Calculated properties

With BLYP, we obtain for SrAgSH (P4/nmm, No. 129) (remark: doubtful) an orientationally averaged effective hole mass (harmonic average) of 0.957 m_e.
Calculations on CoPt$_2$Cu$_2$ (R3m, No. 160) (+1.5% [11$\bar{2}$0] uniaxial strain) with DFT-PBEsol yield a total magnetic moment per atom of 0.39 Bohr magnetons per atom.
Measurements on ZrSSe (P-3m1) find a band gap of 1.46 eV (single crystal, n-type, approximate). With HSEsol, we obtain for ZrSSe (P$\bar{3}$m1, No. 164) a calculated bandgap of 0.61 eV.
Calculations on Ba$_2$LaSbO$_6$ (R$\bar{3}$, No. 148) with DFT-PBEsol yield a formation energy from the elements of -2.72 eV/atom.
Calculations on Cu$_2$HN (R3m, No. 160) with PET-MAD-S 1.6 (machine-learned potential) (remark: without LO-TO splitting) yield a highest phonon wavenumber at q = 0 (without LO–TO splitting) of 2979 cm⁻¹.
With DFT-PBEsol, we obtain for an atomically thin sheet of PdPtSe$_2$S$_2$ (uniaxial strain of +2.25% parallel to the shortest primitive vector) (remark: without LO-TO splitting) a highest phonon wavenumber at q = 0 (without LO–TO splitting) of 418 cm⁻¹.
Calculations on Cs$_2$AgSbBr$_6$ double perovskite (Fm$\bar{3}$m, No. 225) with DFT (r2SCAN) yield an orientationally averaged effective hole mass (harmonic average) of 0.358 m_e.
With CHGNet 0.3.0 (machine-learned potential), we obtain for TiSi$_2$O$_6$ (C222, No. 21) (under biaxial strain of +2% in the (001) plane) an energy relative to the unstrained structure of 3.398 meV/atom and a half-trace of the in-plane stress tensor (compression negative) of 1.663 GPa.
With DFT-PBEsol, we obtain for an atomically thin sheet of ZrNCl (-0.75% in-plane uniaxial strain perpendicular to the shortest lattice vector) an EA of 4.74 eV.
Calculations on GaAl$_{11}$ (Amm2, No. 38) (sheared by +2.25% between the [010] and [001] axes) with DFT-PBEsol yield a density of states N(E) averaged over approximately E$_F$ ± 0.4 eV of 0.386 states/eV per atom, an energy relative to the unstrained structure of 0.513 meV/atom and a σ$_{shear}$ of 0.581 GPa.
Calculations on TiMoN$_2$ (P6$_3$/mmc, No. 194) with DFT-PBE yield a bulk modulus B of 306 GPa.
With DFT-PBEsol, we obtain for CaPbZrTiO$_6$ (Aem2, No. 39) a D$_{calc}$ of 6.119 g/cm3, a nearest-neighbor distance averaged over all atoms of 2.022 angstrom, an a-axis lattice constant of 7.939 angstrom, a lattice parameter b of 7.899 angstrom and a cell parameter along the c axis of 8.350 angstrom.